Computed values

crystal, space group, system, functional, result
MnCo2Sn, P4/mmm, "neutral Sn vacancy, 32-atom cell", DFT (r2SCAN), density of states within about 0.4 eV of the Fermi level 0.503 states/eV per atom; spin polarisation near the Fermi level -18.02 %; net spin moment of the cell 50.43 μB; largest spin moment on one atom 3.664 μB
CrPd14Te, P4/mmm, "neutral Te-on-Pd antisite (site 1 of 5), 32-atom cell", rMS-RPBEl, density of states within about 0.4 eV of the Fermi level 1.104 states/eV per atom; spin polarisation near the Fermi level 15.71 %; largest spin moment on one atom 3.289 μB
HfTa₂Nb₂C₅, "C2/m, #12", "Ge dopant on a C site (next to 1 Hf, 2 Nb and 3 Ta), 1 out of 15", hybrid DFT (HSE06), density of states within about 0.4 eV of the Fermi level 0.258 states/eV per atom
ScCoSn₄, "Fmmm, #69", "Fe dopant on a Co site, 1 out of 4", optB88-vdW, density of states within about 0.4 eV of the Fermi level 0.596 states/eV per atom; spin polarisation near the Fermi level -4.00 %; net spin moment of the cell 0.636 μB; largest spin moment on one atom 1.091 μB
LaIr2GeSi, I4mm, "neutral Ir vacancy, 25-atom cell", DFT (r2SCAN), density of states within about 0.4 eV of the Fermi level 0.392 states/eV per atom
Pd₂AsSe, "P2₁/c, #14", "neutral interstitial Se, 32-site supercell", rSCAN, density of states within about 0.4 eV of the Fermi level 0.443 states/eV per atom
Co₂AlSi₂, "P3̄m1, #164", "Mn dopant on an Al site, 1 out of 6", r2SCAN+rVV10, density of states within about 0.4 eV of the Fermi level 0.338 states/eV per atom; spin polarisation near the Fermi level -2.71 %; net spin moment of the cell 3.952 μB; largest spin moment on one atom 3.357 μB
Mg2Ir5B2As, P4/mbm, -, rev-vdW-DF2, density of states within about 0.4 eV of the Fermi level 0.278 states/eV per atom
Au5InSn6, P-3m1, "Sb substituting for Sn (site 3 of 3), 1 in 18", DFT (PBEsol), density of states within about 0.4 eV of the Fermi level 0.418 states/eV per atom
Ca₄Au₃Sb, "I4/mmm, #139", -, HSEsol, density of states within about 0.4 eV of the Fermi level 0.381 states/eV per atom
Pd₅Al₃, "Pbam, #55", "Cd dopant on a Pd site (next to 6 Al and 7 Pd), 1 out of 20", v2-sregTM, density of states within about 0.4 eV of the Fermi level 0.348 states/eV per atom
MgTi₅, "P6̄m2, #187", "neutral antisite Ti on the Mg sublattice, 24-site supercell", r2SCAN+rVV10, density of states within about 0.4 eV of the Fermi level 1.054 states/eV per atom
LaRuPd₂Al₄, "R3̄m, #166", "neutral antisite Pd on the Al sublattice (13-fold site), 32-site supercell", DFT (PBEsol), density of states within about 0.4 eV of the Fermi level 0.437 states/eV per atom
Nb₆Ru₇, "R3̄m, #166", -, r2SCAN+SOC, density of states within about 0.4 eV of the Fermi level 1.116 states/eV per atom
BaSr4InAl5, P-6m2, "Ga substituting for Al (3-fold site), 1 in 20", r2SCAN+D3(BJ)-ATM+SOC, density of states within about 0.4 eV of the Fermi level 0.546 states/eV per atom
Ti₅Ge₃, "P6₃/mcm, #193", "vanadium dopant on a Ti site (8-fold site), 1 out of 20", hybrid DFT (HSE06), density of states within about 0.4 eV of the Fermi level 0.431 states/eV per atom